DFT results

We ran r²SCAN on NbHf3C4 in Pmmm and found that its mean density of states in a window of roughly ±0.2 eV centred on EF is 0.198 states/eV per atom.